Calculated properties

The reaction Al* + 3 F* + 2 Hdmae(g) → Al vacancy + AlF(dmae)2(g) + 2 HF(g) (dmae = 2-dimethylaminoethoxide) at a top Al atom (originally bonded to 5 F) on α-AlF₃(011̄2), five-coordinated site (1.92 nm² cell) was studied in rev-vdW-DF2//r2SCAN+rVV10 (remark: r2SCAN+rVV10 missed its lab check on which materials etch), where its energy of the overall reaction per atom removed equals 3.89 eV.
The etch reaction ZrF4(s) + 3 H2O(g) → ZrF(OH)3(g) + 3 HF(g) of bulk ZrF4 (space group C2/c) was studied in r2SCAN+rVV10, where its energy of the overall reaction per atom removed equals 4.30 eV.
The reaction Ga* + 3 F* + H(Me2amd)(g) → Ga vacancy + GaF2(Me2amd)(g) + HF(g) (Me2amd = N,N'-dimethylacetamidinate) at a top Ga atom (originally bonded to 6 F) on sixfold-coordinated site on GaF₃(011̄2) (2.01 nm² cell) was studied in RPBE//r2SCAN+rVV10 (remark: r2SCAN+rVV10 missed its lab check on which materials etch), where its energy of the overall reaction per atom removed equals 1.55 eV.
Within HSE06-D3(BJ)//r2SCAN+rVV10, the reaction La* + 3 Cl* + 2 N2H4(g) → La vacancy + LaCl3(N2H4)2(g) at a top La atom (originally bonded to 8 Cl) on LaCl₃(101̄0) (1.96 nm² cell) (remark: not checked against measurements) is found to have an energy of the overall reaction per atom removed of 2.60 eV.
Within ωB97M-V//r2SCAN+rVV10, the reaction Hf* + 4 F* + 2 Si(CH3)3(OCH3)(g) → Hf vacancy + HfF2(OCH3)2(g) + 2 SiF(CH3)3(g) at a top Hf atom (originally bonded to 6 F; already out on the surface, 6.3 Å from its lattice site) on fluorine-terminated m-HfO₂(1̄11) with a F surface density of 18.3 nm⁻² (in a rebuilt form of the surface, 1.31 nm² cell) (remark: r2SCAN+rVV10 missed its lab check on which materials etch; the surface has many rebuilt forms, and lower ones may exist; the surface is metastable, as it has a lower form) is found to have an energy of the overall reaction per atom removed of 2.31 eV.
Within RPBE//r2SCAN+rVV10, the etch reaction ScF3(s) + CH3CN(g) → ScF3(CH3CN)(g) of bulk ScF3 (space group Pm-3m) (remark: only r2SCAN+rVV10 has a lab check's verdict) is found to have an energy of the overall reaction per atom removed of 1.44 eV.